Simulation summary

With r2SCAN+D3(BJ), we obtain for Zr2PbGeS6Se2 [No. 8] (-0.5% biaxial strain in the (100) plane) a d_max from Zr to its first coordination shell of 2.859 Å and an εzz (z normal to the (100) plane) of 0.566 %.
With DFT-r2SCAN, we obtain for HfZrCoNi [No. 38] (-1% biaxial strain in the (001) plane) a d_max from Zr to its first coordination shell of 2.747 Å and an εzz (z normal to the (001) plane) of 1.267 %.
With DFT-r2SCAN, we obtain for Zr2Ta2SiGe [Imma] (+2% biaxial strain in the (001) plane) a d_max from Zr to its first coordination shell of 2.873 Å and an εzz (z normal to the (001) plane) of -0.953 %.
With HSE06+D3, we obtain for HfZrS4 [No. 10] (-1% uniaxial strain along [010]) a d_max from Zr to its first coordination shell of 2.559 Å and a ⟨ε⊥⟩ of 0.181 %.
With DFT-r2SCAN, we obtain for ZrTi2O6 [No. 8] (at 2.5 GPa) a d_max from Zr to its first coordination shell of 2.344 Å and a (V − V0)/V0 of -1.358 %.
Calculations on ZrSnO4 [No. 65] (at 4 GPa) with DFT-HSE06 yield a d_max from Zr to its first coordination shell of 2.091 Å and a (V − V0)/V0 of -1.814 %.
With DFT-r2SCAN, we obtain for MgZr3N [No. 47] (at 4 GPa) a d_max from Zr to its first coordination shell of 2.237 Å and a (V − V0)/V0 of -3.594 %.
With DFT-r2SCAN, we obtain for HfZr4 [Immm] (-1% biaxial strain in the (010) plane) a d_max from Zr to its first coordination shell of 3.315 Å and an εzz (z normal to the (010) plane) of 0.635 %.